Computed values

Formula	Symmetry	Case	Method	Remark	Calculated largest gap near EF [eV]	Calculated HOMO-LUMO energy gap ΔEHL [eV]
Sc₂InAl₃N₆	Pmm2, no. 25	cadmium replacing aluminum (Cd_Al) (site 3 of 3), 1 in 12	PBEsol	doubtful: the moment doesn't fit the electron count, so bands are partly filled on this k-mesh	0.828	0.000
Sr2CdO3	Imm2	Ga substituting for Cd, 1 in 5	optB88-vdW	-	1.240	0.000